Task: estimate the CCSD(T)//ωB97X-D3(BJ) result for the dissociative attachment of a free electron to FeH(CO)3 (gas phase, products Fe(CO)3⁻ and H) (remark: not checked against measurements; some of this molecule's thresholds have a large triples correction; a ground state's spin is unsure; spin-contaminated).
Answer: thermochemical onset at 0 K 0.97 eV

Task: estimate the ωB97M-V/SMD//B3LYP-D4 with no outer waters result for the aqueous conversion of [NiCl4(H2O)2]⁻ (octahedral, doublet) to [NiCl4(H2O)]⁻ (square pyramidal, doublet) (water in the balanced reaction taken as liquid) (remark: not checked against measurements).
Answer: Gibbs energy change under standard-state conditions at 25 °C -0.1 kJ/mol

Q: What does rev-vdW-DF2//r2SCAN+rVV10 give for the etch step (*O)Si(CH3)3 + HF(g) + NH3(g) → (*O)SiF(CH3)2 + CH4(g) + NH3(g) (HF replacing CH3, with NH3 as the proton's relay) on α-cristobalite SiO2(101) with 2.4 OSiMe3 and 2.4 OH per nm² (1.63 nm² cell) (remark: not checked against measurements; a proton is already shared or passed in the adsorbed state)?
A: The E_ads of both molecules together before reaction (negative if bound) is -1.48 eV.

Task: estimate the ωB97M-V/SMD//B3LYP-D4 result for the Ge-Ge bond scission of the Ge model cluster GeH2(OH)-GeH3 by HF in the presence of H3O⁺ in water (extra explicit H2O: 3, etchant: 1 mol/L, preassociated, pathway: direct, no adduct) (remark: this method missed its lab check; ωB97M-V's barriers for Ge and SiGe are far above those from measured etch rates).
Answer: contribution of the gas-phase electronic energy to Δ‡G at T = 25 °C 140.0 kJ/mol, continuum solvation correction ΔΔG_solv to the free-energy barrier at 25 °C -47.0 kJ/mol, ZPE part of the Gibbs barrier (25 °C) 8.4 kJ/mol, thermal enthalpy contribution to ΔG‡ at 25 °C 0.2 kJ/mol and entropy correction (-TΔS) to the Gibbs activation energy at 25 °C 52.3 kJ/mol

Task: estimate the LAK on r2SCAN geometries result for an O atom (bonded to 3 In and 1 Zn; 3.35 Å from the defect) at interstitial H (charge +1; as a hydroxyl; nearest metals Zn at 2.4 Å, In at 2.6 Å, In at 2.8 Å, In at 2.9 Å and In at 3.0 Å) in amorphous indium zinc oxide with an atomic In:Zn ratio of 2:1 (remark: such values missed their lab check; a learned potential made the glass; the structure isn't a minimum in HSE06).
Answer: ¹⁷O C_Q 3.23 MHz

Q: What does r2SCAN on PBEsol geometries give for randomly placed Re atoms on Al sites in Al (space group Fm-3m) (2.9 per 100 lattice sites)?
A: The Fermi-level DOS per atom is 0.36 states/(eV atom).

Q: What does ωB97M-V//ωB97X-D3(BJ) give for the gas-phase protolysis GeCl4 + CH3CH(CH3)OH → GeCl3OCH(CH3)2 + HCl (remark: this method missed its lab check on activation energies)?
A: The ΔH‡(298 K) relative to separated reactants on the singlet surface is 56.6 kJ/mol.

Task: estimate the rev-vdW-DF2 result for a bilayer of GaSe-type Ga2SSe (S-Ga-Ga-Se from the bottom) on H-MoTe2 in AbA BaaB stacking (stacking notation starts at the bottom, capitals mark anions, common in-plane lattice imposed on the layers) (remark: not checked against measurements).
Answer: valence band edge E_v relative to the vacuum above the top surface -4.953 eV and conduction band edge with respect to the vacuum level above the slab -3.975 eV

Q: What does r2SCAN give for the Ta_Sn–V_Sn pair in rutile SnO2 (lowest-energy configuration for each charge state) (remark: not checked against measurements)?
A: The min eig(P_ij), elastic dipole tensor, q = -3, E_F − E_VBM = 0 (positive for expansion) is 4.5 eV, the middle of the three eigenvalues of the elastic dipole P, charge state q = -3, Fermi level pinned at the VBM, P > 0 for expansion is 9.5 eV and the largest principal value of the elastic dipole tensor in charge state -3 with the Fermi level at the VBM (positive for lattice expansion) is 11.1 eV.

Task: estimate the rev-vdW-DF2 result for B incorporated interstitially just under the mixed Si–Ti termination of TiSi(210) (axes b < c < a, 1.0 B atoms/nm², most stable site 2.15 to 4.3 Å deep).
Answer: maximum relaxation distance of any host atom 0.34 angstrom and lattice distortion energy of the host 0.61 eV

Task: estimate the r2SCAN+rVV10 result for a parallel-plate capacitor of wurtzite-type Ga0.67Sc0.33N(0001) with both Pd(111) plates grounded (8-cation-layer monodomain film, minority cations ordered in zigzag chains, sharp interfaces, fcc Pd electrodes strained to the film lattice, layer index increasing in the direction of the polarization) (remark: not checked against measurements).
Answer: DOS(E_F) of cation plane 7 0.015 per eV per cation and DOS(E_F) of cation plane 8 0.031 per eV per cation

Task: estimate the HSE06 (partly with r2SCAN force constants) + T-matrix and Boltzmann transport result for C on Se's site in zinc-blende ZnSe (space group F-43m) (charge -2, no free-carrier scattering, 1e20 defects/cm³) (remark: the same calculation in r2SCAN missed its lab check on dopants that give free carriers; the defect's scattering is probably a little low).
Answer: avg. phonon-defect scattering rate (ΔIFC only, f = 0.5 THz) 0.033 ns⁻¹, avg. phonon-defect scattering rate (ΔIFC only, f = 1 THz) 0.64 ns⁻¹, avg. phonon-defect scattering rate (ΔIFC only, f = 1.5 THz) 8.1 ns⁻¹, avg. phonon-defect scattering rate (ΔIFC only, f = 2 THz) 56 ns⁻¹ and avg. phonon-defect scattering rate (ΔIFC only, f = 3 THz) 110 ns⁻¹

Q: What does PBEsol on HSE06 geometries give for the Sn_C–V_C pair in C (space group #227) (charge 0, spin 1, about D3d symmetry, nucleus: C with 3 C at 1.51 Å and 1 Sn at 2.09 Å, with the most spin, mean of 6 alike)?
A: The ¹³C Fermi contact term a is 29.9 MHz, the ¹³C anisotropic hyperfine parameter b (A∥ = a + 2b) is 12.8 MHz and the ∫(ρ↑ − ρ↓) dV over the atom's Voronoi cell is 0.217 electrons.

Task: estimate the PBEsol result for the band of the bend of OH bonded to two Hf (the highest in wavenumber of 4 such; one mode per cell) at the reacting site after the step O-H* + HfCl4 → O-HfCl3* + HCl on amorphous HfO2 with 6.7 OH per nm² (1.2 nm² cell) (remark: not checked against measurements; one small patch, and a learned potential made the glass; the product may have lower forms; rough, from few k-points).
Answer: IR band intensity per simulation cell (sum over both field directions parallel to the surface) 20 km/mol

Task: estimate the HISS result for Ge_La in A-La2O3 (M_tot = 1 μ_B at q = 0, M_tot = 0 μ_B at q = -1, metastable state at q = 0) (remark: one charge is never the lowest (negative U)).
Answer: ΔQ (0/-1) 2.94 amu^½ Å and maximum atomic displacement between charge states 0 and -1 0.30 angstrom

Q: What does rev-vdW-DF2//r2SCAN+rVV10 give for CoCp(CO)2 adsorbed on bare rutile TiO2(110) (coverage 0.87 per nm², intact) (remark: not checked against measurements; depends on the slab's thickness)?
A: The adsorption energy (negative if bound) is -0.88 eV.